{"compound": "CaY3", "system": "(0001) film, about 11 Å thick ({0001} on the underlying hexagonal axes)", "method": "HSE06", "calculated band gap [eV]": 0.00}
{"compound": "AlPt2Ba2", "space_group": "#166", "system": "(10-11) slab, 15.0 Å film", "method": "HSE06", "calculated band gap [eV]": 0.00}
{"compound": "Li5CuO4", "space_group": "P-1", "system": "(100) surface, 9.9 Å film", "method": "PBEsol+U+D3(BJ)", "calculated band gap [eV]": 1.21}
{"compound": "AgNa4I5", "space_group": "#166", "system": "(11-20) slab, 6.7 Å film", "method": "r2SCAN", "calculated band gap [eV]": 2.79}
{"compound": "Np", "space_group": "Pnma", "system": "(001) surface, 3.5 Å film", "method": "LDA+SOC", "calculated band gap [eV]": 0.00, "measured": "bulk Np (Pnma): band gap = 0 eV (a metal, no gap)"}
{"compound": "Ru5W", "system": "(10-10)-oriented film, about 8 Å thick ({11-20} on the underlying hexagonal axes), with Cu for the outermost Ru", "method": "PBEsol+DMFT", "calculated band gap [eV]": 0.00}
{"compound": "Po2As2Se", "space_group": "#12", "method": "SCAN+rVV10", "calculated band gap [eV]": 0.00}
{"compound": "Zn6S5Se", "space_group": "#157", "method": "r²SCAN+SOC", "calculated band gap [eV]": 2.47}
{"compound": "SrSnO3", "space_group": "R-3c", "system": "(11-20) surface, 8.6 Å film", "method": "r²SCAN+D3(BJ)-ATM", "calculated band gap [eV]": 1.96, "measured": "bulk SrSnO3 (orthorhombic perovskite, Pnma): band gap = 4.27 eV (indirect)"}
{"compound": "Sc4RhAu2Ag", "space_group": "R-3m", "method": "HSE06", "calculated band gap [eV]": 0.00}
{"compound": "Ga5CoIr6", "space_group": "#71", "system": "(0 0 1) slab, 6.4 Å film", "method": "HSE06", "calculated band gap [eV]": 0.00}
{"compound": "Sn2Al2La3", "space_group": "#71", "system": "(1 0 0) slab, 4.4 Å film", "method": "HSE06", "calculated band gap [eV]": 0.00}
{"compound": "Ag3AuLa3", "space_group": "#44", "system": "(0 1 0) slab, 9.4 Å film", "method": "r2SCAN", "calculated band gap [eV]": 0.00}
{"compound": "BaCF", "space_group": "#12", "method": "HISS", "calculated band gap [eV]": 5.24}
{"compound": "C11b Pd2Hf", "method": "WC", "calculated band gap [eV]": 0.00}
{"compound": "Ru3Cr", "space_group": "#44", "system": "(1 0 0) slab, 4.0 Å film", "method": "HSE06", "calculated band gap [eV]": 0.00}
{"compound": "TaBa2As3", "space_group": "#63", "system": "(1 0 0) slab, 6.4 Å film", "method": "r2SCAN", "calculated band gap [eV]": 0.00}
{"compound": "MoVN", "space_group": "#129", "method": "HSE06", "calculated band gap [eV]": 0.00}
{"compound": "IrRu4", "space_group": "#166", "method": "LDA", "calculated band gap [eV]": 0.00}
{"compound": "Sc2N", "system": "(001)-oriented film, about 7 Å thick, with Ga for the outermost Sc", "method": "HSE06", "calculated band gap [eV]": 0.00}
{"compound": "CoFeSrSi2", "space_group": "#119", "system": "(1 0 0) slab, 7.9 Å film", "method": "HISS", "calculated band gap [eV]": 0.00}
{"compound": "MgPb2S2Se", "space_group": "P3m1", "system": "(11-20) surface, 6.1 Å film", "method": "HSE06", "calculated band gap [eV]": 1.36}
{"compound": "Ta5W4Al", "space_group": "P4/mmm", "method": "HSE12s", "calculated band gap [eV]": 0.00}
{"compound": "Bi2Ti", "system": "(101)-oriented film, about 9 Å thick, with Sb for the outermost Bi", "method": "r2SCAN", "calculated band gap [eV]": 0.00}
{"compound": "Be2SrN2", "space_group": "#140", "method": "HSE06", "calculated band gap [eV]": 3.06}
{"compound": "Zn3Ta", "space_group": "#187", "method": "rMS-RPBEl", "calculated band gap [eV]": 0.00}
{"compound": "Sn2Au3Ge2", "space_group": "#12", "method": "rev-vdW-DF2", "calculated band gap [eV]": 0.00}
{"compound": "In3BiTe6", "space_group": "#11", "method": "LDA", "calculated band gap [eV]": 0.00}
{"compound": "Ta4C2SbAs", "space_group": "#187", "system": "(11-20) slab, 8.3 Å film", "method": "HSE12s", "calculated band gap [eV]": 0.00}
{"compound": "ScAsTe", "space_group": "#129", "system": "(1 0 0) slab, 9.7 Å film", "method": "r²SCAN+SOC", "calculated band gap [eV]": 0.00}
{"compound": "Ra2TeH2", "system": "(101) film, about 8 Å thick (on the ordered crystal's own axes)", "method": "HSE12s", "calculated band gap [eV]": 2.17}
{"compound": "Cu2BaSi", "space_group": "#59", "system": "(1 0 0) slab, 12.5 Å film", "method": "HSE06", "calculated band gap [eV]": 0.00}